Calculated properties

Q: What does DFT-PBE give for ZrTi2N3 (10-10) (space group P-3m1, trigonal) (10.7 Å thick)?
A: The average nearest-neighbour interatomic distance is 2.059 Å, the z_max − z_min of the slab's atomic positions is 9.504 Å and the shortest nearest-neighbor distance is 1.944 Å.

Q: What does MACE-MPA-0 (machine-learned potential) give for a neutral Hf-on-Zr antisite in HfZrN2 (space group P4/nmm) (32-atom cell, from the pure elements)?
A: The formation enthalpy is -0.2 eV.

Q: What does HSE06@PBE give for InAlPAs (11-20) (space group R3m, rhombohedral) (4.1 Å thick)?
A: The valence band maximum below the vacuum level is 6.0 eV.

Q: What does DFT-PBE give for a boron substitutional on gallium (site 1 of 2) in GaAlN2 (space group Cm, monoclinic) (substitution level 1/8) (remark: doubtful)?
A: The substitution energy is 0.5 eV.

Q: What does DFT-PBEsol give for a phosphorus substitutional on oxygen (next to 3 Cd and 1 Zn) in MgCdZn2O4 (space group R3m, rhombohedral) (x_P = 6.25%) (remark: doubtful)?
A: The cell spin magnetic moment is 0.342 Bohr magnetons and the highest spin moment of any atom is 0.092 Bohr magnetons.

Q: What does DFT (LDA) give for HfZrBr2Cl6 (space group P1, triclinic) (remark: doubtful: it includes the strain energy of another functional's geometry)?
A: The HfZrCl8–HfZrBr8 mixing energy (P2 endmembers as reference) is -2.528 meV/atom.

Task: estimate the DFT-PBE result for the (11-20) surface of Co2Pd (space group P-3m1) (6.6 Å film).
Answer: work function φ 4.5 eV

Q: What does MACE-MPA-0 (machine-learned potential) give for In5N2P3 (space group R3m, rhombohedral)?
A: The min. optical phonon freq. at Γ (imag. as negative) is 35.97 cm⁻¹.

Task: estimate the MACE-MPA-0 (machine-learned potential) result for Pb4SnTe5 (space group C2/m, monoclinic).
Answer: atomic volume 35 Å^3/atom

Q: What does DFT-PBEsol give for Pt2GeSi (space group P2_1/m, monoclinic)?
A: The average DOS within approximately ±0.2 eV of the Fermi level is 0.244 states/eV per atom.

Q: What does DFT (LDA) give for rutile germanium(IV) oxide (101) (9.7 Å thick)?
A: The valence band maximum below the vacuum level is 7.5 eV.

Task: estimate the PBE+D3(BJ) result for a sheet of BiSbTe3 (space group C2/m) (1 layer).
Answer: EA 4.2 eV

Task: estimate the DFT-PBEsol result for FeB-type titanium monosilicide (010) (space group Pnma, orthorhombic) (5.4 Å thick).
Answer: density of states at the Fermi energy 0.541 states/eV per atom

Task: estimate the DFT-PBE result for CdMnTe2 (space group P3m1, trigonal) (remark: not the ground state).
Answer: electron band mass 1.11 m_0

Task: estimate the DFT (LDA) result for Ge2BiSbTe5 (010) (space group Cm, monoclinic) (12.3 Å thick).
Answer: EA 4.3 eV

Q: What does DFT-PBEsol give for the (100) surface of CdHgTe2 (space group Pmn21) (6.9 Å film)?
A: The valence band maximum below the vacuum level is 5.3 eV.

Q: What does PET-MAD-S 1.6 (machine-learned potential) give for a bismuth substitutional on niobium (next to 6 N) in TaNb2CN2 (space group P3m1, trigonal) (substitution level 1/8)?
A: The substitution energy is 6.9 eV.

Q: What does DFT-PBE give for the (010) surface of PdSe2 (space group Pa-3) (6.3 Å film) (remark: doubtful: it includes the strain energy of another functional's geometry)?
A: The specific surface energy is 0.1 J/m2.

Q: What does rev-vdW-DF2 give for a two-dimensional structure of r-boron nitride (1L nanosheet)?
A: The valence band maximum below the vacuum level is 6.0 eV.

Q: What does DFT-PBEsol give for an arsenic substitutional on sulfur (site 3 of 6) in 18R-zinc monosulfide (x_As = 5.56%)?
A: The a-axis length is 3.788 Å, the unit-cell edge length c is 56.16 Å, the mean distance between the dopant and its 4 nearest neighbours is 2.382 Å and the volume change per atom is 0.765 %.

Task: estimate the DFT-r2SCAN result for Sn2STe (11-20) (space group R-3m, rhombohedral) (8.5 Å thick) (remark: doubtful: it includes the strain energy of another functional's geometry).
Answer: specific surface energy 0.1 J/m2

Q: What does DFT-HSE06 give for Al2NP (11-20) (space group P3m1, trigonal) (5.2 Å thick)?
A: The valence band maximum below the vacuum level is 5.9 eV.

Task: estimate the MS2 result for a two-dimensional structure of SnSSe (space group P6_3mc, hexagonal) (2L) (remark: doubtful).
Answer: EA 5.5 eV

Q: What does DFT-r2SCAN give for a (001)-oriented slab of MoFe2B4 (roughly 12 angstroms thick)?
A: The magnetic moment per atom is 0.4 Bohr magnetons per atom.